DFT results

When a neutral N atom on Si's site in H-covered 3C-SiC(001)-2×1 (1.52 nm² cell) is calculated with r2SCAN+rVV10 (remark: includes a rearrangement of the surface), the mean bond distance from N in the top atomic layer to neighbouring host atoms is 1.75 Å and the mean N–host bond length in the third atomic layer (under a dimer row) is 1.55 Å.